Q: What does HSE06 give for Mo(i) in 4H-carborundum (4H polytype, charge +3, spin 3/2, about C3v symmetry, nucleus: C with 4 Si at 1.76 to 1.89 Å, 4.02 Å from the atom with the most spin, mean of 3 alike) (remark: the ground state is unsure)?
A: The A_iso(¹³C) is 3.40 MHz, the dipolar part of the ¹³C hyperfine interaction, (A∥ − A_iso)/2 is 1.01 MHz, the N↑ − N↓ in the atom's Voronoi cell is 0.024 electrons, the site-projected net spin of s character (PAW sphere) is 0.002 electrons and the site-projected net spin of p character (PAW sphere) is 0.014 electrons.

Task: estimate the HSE06 result for an Al(C)-O(C) pair in carbon in Fd-3m (charge 0, spin 1/2, about Cs symmetry, nucleus: C with 4 C at 1.53 to 1.54 Å, 3.7 Å from the atom with the most spin, mean of 2 alike).
Answer: A_iso(¹³C) 11.4 MHz, dipolar part of the ¹³C hyperfine interaction, (A∥ − A_iso)/2 1.49 MHz, N↑ − N↓ in the atom's Voronoi cell 0.011 electrons, site-projected net spin of s character (PAW sphere) 0.002 electrons and site-projected net spin of p character (PAW sphere) 0.006 electrons

Task: estimate the r2SCAN on HSE06 geometries result for C on O's site next to interstitial Na in α-quartz SiO2 in P3221 (charge 0, spin 1/2, about C1 symmetry, nucleus: C with 3 Si at 1.82 to 1.85 Å, part of the defect and with the most spin) (remark: in a test radical the isotropic part was over 25% off the all-electron value).
Answer: A_iso(¹³C) 116 MHz and dipolar part of the ¹³C hyperfine interaction, (A∥ − A_iso)/2 69.4 MHz

Q: What does r2SCAN on HSE06 geometries give for a C(O)-C(O) pair in o-hafnium dioxide in Pca21 (charge +1, spin 1/2, on the O site with 4 Hf at a mean 2.18 Å and the O site with 4 Hf at a mean 2.18 Å, about C1 symmetry, nucleus: C with 1 C at 1.31 Å and 4 Hf at 2.26 to 2.86 Å, part of the defect, 1.31 Å from the atom with the most spin) (remark: the electron may be partly the host's own; in a test radical the isotropic part was over 25% off the all-electron value)?
A: The A_iso(¹³C) is 2.20 MHz and the dipolar part of the ¹³C hyperfine interaction, (A∥ − A_iso)/2 is 22.2 MHz.